## zinc-blende InP (F-43m, no. 216), O-C pair (OP–CP), charge 0, Cs symmetry, local vibrational mode: the 3rd highest of 6, mainly a stretch of In-C
r²SCAN results
remark: the structure may be metastable in r2SCAN
mode kinetic energy fraction on the defect C: 0.94
squared amplitude of the normalised mass-weighted eigenvector on one In atom at a distance of 2.27 Å from the defect C: 0.03
angle between ⟨111⟩ and the displacement of the defect C atom: 12 degrees

## CuAu-type In$_{0.5}$Ga$_{0.5}$As, vacancy-Si pair (VIn–SiIn), In and Ga in alternate (001) planes (the real alloy is mostly random), charge -2, Cs symmetry, local vibrational mode: the 2nd highest of 3
r²SCAN results
mode kinetic energy fraction on the defect Si: 0.83
squared amplitude of the normalised mass-weighted eigenvector on one As atom at a distance of 2.43 Å from the defect Si: 0.06
proportion of the vibrational mode's kinetic energy carried by an As neighbour 2.44 Å away from the Si of the defect (greater share of 2 such neighbours): 0.05
mode kinetic energy fraction on As at 2.44 Å from the defect Si atom (lower value of 2 such neighbors): 0.04
angle between the c axis and the displacement of the defect Si atom: 9 degrees

## 2H-MoS$_{2}$, O-Cl pair (OS–ClS), 2H polytype, at the measured lattice, charge 0, Cs symmetry, local vibrational mode: the 2nd highest of 3
r²SCAN results
mode kinetic energy fraction on the defect O: 0.84
fraction of the mode's kinetic energy on a Mo atom 2.06 Å from the defect's O atom (larger fraction of 2 such atoms): 0.05
lower of the kinetic energy distribution (KED) fractions for the 2 molybdenum atoms 2.06 Å from the defect's oxygen: 0.05
angle between the c axis and the displacement of the defect O atom: 56 degrees

## wurtzite GaN (P63mc), B on Ga's site next to interstitial Be, charge +2, Cs symmetry, local vibrational mode: the 6th highest of 13, mostly of atoms other than the defect's B and Be, in a phonon gap
r²SCAN results
squared amplitude of the normalised mass-weighted eigenvector on one N atom at a distance of 1.46 Å from the defect B: 0.26
squared amplitude of the normalised mass-weighted eigenvector on one N atom at a distance of 1.64 Å from the defect Be: 0.25
squared amplitude of the normalised mass-weighted eigenvector on one N atom at a distance of 1.80 Å from the defect Be: 0.13
squared amplitude of the normalised mass-weighted eigenvector on one N atom at a distance of 1.56 Å from the defect B: 0.06
squared amplitude of the normalised mass-weighted eigenvector on one N atom at a distance of 1.55 Å from the defect B: 0.04
kinetic energy fraction of the mode localized on a Ga neighbor at 2.29 Å from the defect Be: 0.03